Computed values

At the PBEsol ΔSCF on r2SCAN+rVV10 geometries level, a surface Ru atom (bonded to 9 Ru, and to Hf of the adsorbate; level with the adsorbate-free surface's top heavy atom) beside intact adsorbed HfCp2Cl2 on bare Ru(0001) (coverage 0.99 per nm²) (remark: its lab check passed, but had no case like this; partly dissociated, with a bond stretched by over 18%) shows a core-level Ru 3d5/2 binding-energy shift (relative to the substrate's own line) of -0.43 eV.